Relaxed structures from a DFT study of cyclo[CH(O)CHCHCHCHCH] adsorbed on Rh(100)

They can include metastable forms and reference structures, such as a clean host or a free molecule. Learned potentials proposed many of the starting structures, and made any amorphous part.

A slab (C6H6ORh80), relaxed in rev-vdW-DF2 with the first 48 atoms held:
93
Lattice="10.7803 0 0 0 10.7803 0 0 0 25" pbc="T T F"
Rh 0 0 6
Rh 2.695 0 6
Rh 5.39 0 6
Rh 8.085 0 6
Rh 0 2.695 6
Rh 2.695 2.695 6
Rh 5.39 2.695 6
Rh 8.085 2.695 6
Rh 0 5.39 6
Rh 2.695 5.39 6
Rh 5.39 5.39 6
Rh 8.085 5.39 6
Rh 0 8.085 6
Rh 2.695 8.085 6
Rh 5.39 8.085 6
Rh 8.085 8.085 6
Rh 1.347 1.347 7.906
Rh 4.043 1.347 7.906
Rh 6.738 1.347 7.906
Rh 9.433 1.347 7.906
Rh 1.347 4.043 7.906
Rh 4.043 4.043 7.906
Rh 6.738 4.043 7.906
Rh 9.433 4.043 7.906
Rh 1.347 6.738 7.906
Rh 4.043 6.738 7.906
Rh 6.738 6.738 7.906
Rh 9.433 6.738 7.906
Rh 1.347 9.433 7.906
Rh 4.043 9.433 7.906
Rh 6.738 9.433 7.906
Rh 9.433 9.433 7.906
Rh 0 0 9.811
Rh 2.695 0 9.811
Rh 5.39 0 9.811
Rh 8.085 0 9.811
Rh 0 2.695 9.811
Rh 2.695 2.695 9.811
Rh 5.39 2.695 9.811
Rh 8.085 2.695 9.811
Rh 0 5.39 9.811
Rh 2.695 5.39 9.811
Rh 5.39 5.39 9.811
Rh 8.085 5.39 9.811
Rh 0 8.085 9.811
Rh 2.695 8.085 9.811
Rh 5.39 8.085 9.811
Rh 8.085 8.085 9.811
Rh 6.724 1.35 11.75
Rh 9.433 1.341 11.727
Rh 1.333 4.025 11.718
Rh 4.042 4.028 11.727
Rh 6.752 4.025 11.718
Rh 9.433 4.036 11.716
Rh 4.042 6.74 11.729
Rh 1.343 6.751 11.719
Rh 6.742 6.751 11.719
Rh 9.433 6.75 11.714
Rh 9.433 9.436 11.729
Rh 1.362 1.35 11.75
Rh 4.043 1.367 11.766
Rh 1.372 9.421 11.765
Rh 4.043 9.441 11.752
Rh 6.714 9.421 11.765
Rh 2.64 5.401 13.521
Rh 5.444 5.4 13.52
Rh 8.111 5.392 13.527
Rh 10.754 5.392 13.527
Rh 2.692 0.004 13.567
Rh 5.394 0.004 13.567
Rh 8.088 0.002 13.561
Rh 10.778 0.002 13.561
Rh 2.68 2.724 13.649
Rh 5.404 2.725 13.648
Rh 8.102 2.696 13.55
Rh 10.763 2.696 13.55
Rh 8.092 8.085 13.555
Rh 10.773 8.085 13.555
Rh 2.673 8.062 13.656
Rh 5.413 8.061 13.656
O 4.045 7.572 15.208
C 2.8 4.014 15.612
C 5.273 4.006 15.611
C 2.787 5.474 15.579
C 5.294 5.466 15.578
C 4.034 3.274 15.664
C 4.043 6.272 15.89
H 1.893 3.525 15.984
H 6.176 3.512 15.985
H 1.873 5.931 15.979
H 6.211 5.917 15.979
H 4.03 2.286 16.126
H 4.045 6.551 16.967

A slab (C6H6ORh80), relaxed in rev-vdW-DF2 with the first 48 atoms held:
93
Lattice="10.7803 0 0 0 10.7803 0 0 0 25" pbc="T T F"
Rh 0 0 6
Rh 2.695 0 6
Rh 5.39 0 6
Rh 8.085 0 6
Rh 0 2.695 6
Rh 2.695 2.695 6
Rh 5.39 2.695 6
Rh 8.085 2.695 6
Rh 0 5.39 6
Rh 2.695 5.39 6
Rh 5.39 5.39 6
Rh 8.085 5.39 6
Rh 0 8.085 6
Rh 2.695 8.085 6
Rh 5.39 8.085 6
Rh 8.085 8.085 6
Rh 1.347 1.347 7.906
Rh 4.043 1.347 7.906
Rh 6.738 1.347 7.906
Rh 9.433 1.347 7.906
Rh 1.347 4.043 7.906
Rh 4.043 4.043 7.906
Rh 6.738 4.043 7.906
Rh 9.433 4.043 7.906
Rh 1.347 6.738 7.906
Rh 4.043 6.738 7.906
Rh 6.738 6.738 7.906
Rh 9.433 6.738 7.906
Rh 1.347 9.433 7.906
Rh 4.043 9.433 7.906
Rh 6.738 9.433 7.906
Rh 9.433 9.433 7.906
Rh 0 0 9.811
Rh 2.695 0 9.811
Rh 5.39 0 9.811
Rh 8.085 0 9.811
Rh 0 2.695 9.811
Rh 2.695 2.695 9.811
Rh 5.39 2.695 9.811
Rh 8.085 2.695 9.811
Rh 0 5.39 9.811
Rh 2.695 5.39 9.811
Rh 5.39 5.39 9.811
Rh 8.085 5.39 9.811
Rh 0 8.085 9.811
Rh 2.695 8.085 9.811
Rh 5.39 8.085 9.811
Rh 8.085 8.085 9.811
Rh 4.037 1.349 11.731
Rh 1.342 1.361 11.718
Rh 6.737 1.358 11.723
Rh 9.43 1.36 11.714
Rh 9.433 4.046 11.729
Rh 6.729 6.736 11.744
Rh 9.435 6.731 11.726
Rh 1.336 9.415 11.724
Rh 4.039 9.42 11.728
Rh 6.753 9.416 11.715
Rh 9.433 9.426 11.716
Rh 1.372 4.033 11.765
Rh 6.715 4.028 11.763
Rh 4.043 4.05 11.752
Rh 1.363 6.742 11.751
Rh 4.042 6.758 11.763
Rh 2.627 0.023 13.537
Rh 5.434 0.003 13.525
Rh 8.106 -0.001 13.528
Rh 10.747 0.003 13.524
Rh 8.102 8.085 13.549
Rh 8.093 2.693 13.555
Rh 10.773 2.695 13.554
Rh -0.001 5.392 13.561
Rh 2.694 5.398 13.567
Rh 5.397 5.395 13.564
Rh 8.089 5.392 13.559
Rh 5.41 8.11 13.624
Rh 10.764 8.084 13.551
Rh 2.678 2.682 13.653
Rh 5.42 2.668 13.656
Rh 2.695 8.118 13.667
O 4.062 2.204 15.208
C 5.231 0.035 15.578
C 2.729 0.183 15.6
C 5.125 9.354 15.581
C 2.657 9.514 15.636
C 3.836 8.694 15.652
C 4.026 0.909 15.896
H 6.169 0.422 15.996
H 1.839 0.702 15.978
H 5.989 8.811 15.982
H 1.712 9.071 15.965
H 3.788 7.714 16.13
H 4.055 1.192 16.972

A slab (C6H6ORh80), relaxed in rev-vdW-DF2 with the first 48 atoms held:
93
Lattice="10.7803 0 0 0 10.7803 0 0 0 25" pbc="T T F"
Rh 0 0 6
Rh 2.695 0 6
Rh 5.39 0 6
Rh 8.085 0 6
Rh 0 2.695 6
Rh 2.695 2.695 6
Rh 5.39 2.695 6
Rh 8.085 2.695 6
Rh 0 5.39 6
Rh 2.695 5.39 6
Rh 5.39 5.39 6
Rh 8.085 5.39 6
Rh 0 8.085 6
Rh 2.695 8.085 6
Rh 5.39 8.085 6
Rh 8.085 8.085 6
Rh 1.347 1.347 7.906
Rh 4.043 1.347 7.906
Rh 6.738 1.347 7.906
Rh 9.433 1.347 7.906
Rh 1.347 4.043 7.906
Rh 4.043 4.043 7.906
Rh 6.738 4.043 7.906
Rh 9.433 4.043 7.906
Rh 1.347 6.738 7.906
Rh 4.043 6.738 7.906
Rh 6.738 6.738 7.906
Rh 9.433 6.738 7.906
Rh 1.347 9.433 7.906
Rh 4.043 9.433 7.906
Rh 6.738 9.433 7.906
Rh 9.433 9.433 7.906
Rh 0 0 9.811
Rh 2.695 0 9.811
Rh 5.39 0 9.811
Rh 8.085 0 9.811
Rh 0 2.695 9.811
Rh 2.695 2.695 9.811
Rh 5.39 2.695 9.811
Rh 8.085 2.695 9.811
Rh 0 5.39 9.811
Rh 2.695 5.39 9.811
Rh 5.39 5.39 9.811
Rh 8.085 5.39 9.811
Rh 0 8.085 9.811
Rh 2.695 8.085 9.811
Rh 5.39 8.085 9.811
Rh 8.085 8.085 9.811
Rh 4.041 1.352 11.738
Rh 6.743 1.355 11.715
Rh 9.44 1.353 11.738
Rh 1.343 4.032 11.742
Rh 4.034 4.048 11.74
Rh 6.733 4.048 11.721
Rh 9.432 4.039 11.732
Rh 1.349 6.746 11.736
Rh 6.729 6.735 11.718
Rh 9.432 6.734 11.719
Rh 1.349 9.432 11.748
Rh 4.048 9.431 11.738
Rh 6.743 9.429 11.716
Rh 9.443 9.444 11.729
Rh 1.359 1.326 11.755
Rh 4.021 6.759 11.755
Rh 5.436 0.009 13.531
Rh 5.405 2.707 13.549
Rh 8.066 2.704 13.545
Rh 8.082 5.392 13.55
Rh 10.767 5.391 13.55
Rh 5.413 8.081 13.549
Rh 8.081 8.082 13.546
Rh 10.741 8.055 13.54
Rh 8.071 10.777 13.538
Rh 2.779 0.065 13.639
Rh 2.674 2.709 13.621
Rh 10.772 2.681 13.616
Rh 2.688 5.399 13.556
Rh 5.389 5.391 13.554
Rh 2.655 8.022 13.648
Rh 10.744 10.731 13.674
O 2.731 9.45 15.181
C 2.658 0.917 15.647
C 0.498 2.189 15.649
C 1.959 2.187 15.636
C 10.589 0.909 15.7
C 0.485 10.426 15.724
H 9.53 0.934 15.973
H 3.695 0.957 16
C 1.968 10.38 16.004
H 0.008 3.035 16.146
H 2.457 3.046 16.107
H 10.697 9.573 16.114
H 2.138 10.076 17.06

A slab (C6H6ORh80), relaxed in rev-vdW-DF2 with the first 48 atoms held:
93
Lattice="10.7803 0 0 0 10.7803 0 0 0 25" pbc="T T F"
Rh 0 0 6
Rh 2.695 0 6
Rh 5.39 0 6
Rh 8.085 0 6
Rh 0 2.695 6
Rh 2.695 2.695 6
Rh 5.39 2.695 6
Rh 8.085 2.695 6
Rh 0 5.39 6
Rh 2.695 5.39 6
Rh 5.39 5.39 6
Rh 8.085 5.39 6
Rh 0 8.085 6
Rh 2.695 8.085 6
Rh 5.39 8.085 6
Rh 8.085 8.085 6
Rh 1.347 1.347 7.906
Rh 4.043 1.347 7.906
Rh 6.738 1.347 7.906
Rh 9.433 1.347 7.906
Rh 1.347 4.043 7.906
Rh 4.043 4.043 7.906
Rh 6.738 4.043 7.906
Rh 9.433 4.043 7.906
Rh 1.347 6.738 7.906
Rh 4.043 6.738 7.906
Rh 6.738 6.738 7.906
Rh 9.433 6.738 7.906
Rh 1.347 9.433 7.906
Rh 4.043 9.433 7.906
Rh 6.738 9.433 7.906
Rh 9.433 9.433 7.906
Rh 0 0 9.811
Rh 2.695 0 9.811
Rh 5.39 0 9.811
Rh 8.085 0 9.811
Rh 0 2.695 9.811
Rh 2.695 2.695 9.811
Rh 5.39 2.695 9.811
Rh 8.085 2.695 9.811
Rh 0 5.39 9.811
Rh 2.695 5.39 9.811
Rh 5.39 5.39 9.811
Rh 8.085 5.39 9.811
Rh 0 8.085 9.811
Rh 2.695 8.085 9.811
Rh 5.39 8.085 9.811
Rh 8.085 8.085 9.811
Rh 6.721 1.333 11.715
Rh 9.443 1.348 11.723
Rh 4.041 1.357 11.744
Rh 6.725 4.046 11.728
Rh 9.434 4.048 11.73
Rh 6.72 6.75 11.723
Rh 9.447 6.744 11.718
Rh 1.351 9.432 11.729
Rh 4.036 9.43 11.726
Rh 6.731 9.432 11.716
Rh 9.445 9.435 11.714
Rh 1.333 1.37 11.763
Rh 1.356 4.042 11.752
Rh 4.063 4.044 11.764
Rh 1.338 6.713 11.765
Rh 4.047 6.723 11.751
Rh 8.088 2.652 13.525
Rh 8.108 5.459 13.535
Rh 8.089 8.119 13.524
Rh 5.39 10.763 13.549
Rh 8.085 10.76 13.528
Rh 2.7 2.688 13.564
Rh 5.416 2.675 13.624
Rh 2.703 5.392 13.567
Rh 0 8.092 13.554
Rh 2.697 8.086 13.561
Rh 5.39 8.101 13.551
Rh 2.697 10.777 13.559
Rh 10.779 10.773 13.555
Rh 10.754 2.666 13.655
Rh 5.423 5.391 13.667
Rh 10.768 5.409 13.653
O 10.29 4.026 15.209
C 8.121 2.858 15.577
C 6.66 2.962 15.58
C 6.818 5.431 15.638
C 8.268 5.36 15.598
C 6 4.252 15.653
C 8.995 4.063 15.896
H 8.508 1.92 15.996
H 6.117 2.098 15.981
H 8.787 6.25 15.975
H 6.375 6.376 15.966
H 5.019 4.298 16.131
H 9.277 4.033 16.972

A slab (C6H6ORh80), relaxed in rev-vdW-DF2 with the first 48 atoms held:
93
Lattice="10.7803 0 0 0 10.7803 0 0 0 25" pbc="T T F"
Rh 0 0 6
Rh 2.695 0 6
Rh 5.39 0 6
Rh 8.085 0 6
Rh 0 2.695 6
Rh 2.695 2.695 6
Rh 5.39 2.695 6
Rh 8.085 2.695 6
Rh 0 5.39 6
Rh 2.695 5.39 6
Rh 5.39 5.39 6
Rh 8.085 5.39 6
Rh 0 8.085 6
Rh 2.695 8.085 6
Rh 5.39 8.085 6
Rh 8.085 8.085 6
Rh 1.347 1.347 7.906
Rh 4.043 1.347 7.906
Rh 6.738 1.347 7.906
Rh 9.433 1.347 7.906
Rh 1.347 4.043 7.906
Rh 4.043 4.043 7.906
Rh 6.738 4.043 7.906
Rh 9.433 4.043 7.906
Rh 1.347 6.738 7.906
Rh 4.043 6.738 7.906
Rh 6.738 6.738 7.906
Rh 9.433 6.738 7.906
Rh 1.347 9.433 7.906
Rh 4.043 9.433 7.906
Rh 6.738 9.433 7.906
Rh 9.433 9.433 7.906
Rh 0 0 9.811
Rh 2.695 0 9.811
Rh 5.39 0 9.811
Rh 8.085 0 9.811
Rh 0 2.695 9.811
Rh 2.695 2.695 9.811
Rh 5.39 2.695 9.811
Rh 8.085 2.695 9.811
Rh 0 5.39 9.811
Rh 2.695 5.39 9.811
Rh 5.39 5.39 9.811
Rh 8.085 5.39 9.811
Rh 0 8.085 9.811
Rh 2.695 8.085 9.811
Rh 5.39 8.085 9.811
Rh 8.085 8.085 9.811
Rh 1.347 1.337 11.722
Rh 4.047 1.346 11.73
Rh 6.743 1.333 11.718
Rh 9.434 1.335 11.714
Rh 9.432 4.049 11.716
Rh 1.332 4.06 11.715
Rh 4.045 4.056 11.727
Rh 6.75 4.06 11.722
Rh 1.357 6.739 11.745
Rh 9.43 6.744 11.726
Rh 9.432 9.429 11.729
Rh 4.043 6.717 11.765
Rh 6.722 6.733 11.752
Rh 1.37 9.447 11.764
Rh 4.042 9.425 11.752
Rh 6.713 9.442 11.765
Rh 2.65 2.691 13.522
Rh 5.455 2.675 13.531
Rh 8.117 2.692 13.525
Rh 10.759 2.695 13.528
Rh 10.763 5.39 13.549
Rh 8.092 0 13.555
Rh 10.772 0.002 13.555
Rh 2.675 5.364 13.628
Rh 8.101 5.391 13.551
Rh 2.689 8.08 13.564
Rh 5.392 8.078 13.567
Rh 8.086 8.083 13.561
Rh 10.777 8.083 13.56
Rh 2.667 0.026 13.656
Rh 5.408 0.016 13.654
Rh 5.394 5.358 13.665
O 4.027 0.499 15.209
C 5.347 2.536 15.593
C 2.843 2.658 15.575
C 5.403 3.988 15.633
C 2.933 4.12 15.586
C 4.214 4.792 15.656
C 4.057 1.796 15.893
H 6.241 2.028 15.975
H 1.909 2.259 15.991
H 6.341 4.439 15.97
H 2.062 4.653 15.985
H 4.253 5.775 16.129
H 4.033 1.515 16.97
